According to RPBE//rev-vdW-DF2, formation of cyclo[CCCHCHCH]* and H* from cyclo[CCHCHCHCH]* on the Ru(10$\bar{1}$1) facet (remark: not checked against measurements) has a reaction energy with each species adsorbed separately of -0.08 eV.
According to r2SCAN on r2SCAN+rVV10 geometries, the reaction Si-O + HF → Si-F + H-O of one molecule with one Si-O bond in amorphous Si$_{36}$O$_{75}$H$_6$ cell representing SiO$_2$ with one OH per six silicon atoms (attack on Si bonded to 4 O, cleaving one 1.62 Å bond to O that bridges 2 Si at 138°, site chosen for low product energy) (remark: the same calculation in r2SCAN+rVV10 missed its lab check on reaction energies; the glass is a bond-switching model) has a Δ$_r$E relative to the infinitely separated molecule and glass, negative if exoergic of -0.68 eV.
At the RPBE//rev-vdW-DF2 level, the reaction Ir(hfac)(CO)2* → Ir(CF3C(O)CC(CF3)O)(CO)2* + H* on Ir(111) (hfac: hexafluoroacetylacetonate) (remark: this method puts whole depositions too far uphill) shows a reaction energy with each species adsorbed separately of -0.15 eV.
According to RPBE//rev-vdW-DF2, the dissociation of adsorbed SiBrCl into adsorbed SiCl and adsorbed Br on the Si-terminated (021) surface of C49-TiSi$_2$ (indexed with a < c < b) (remark: not checked against measurements) has a reaction energy with each species adsorbed separately of -0.63 eV.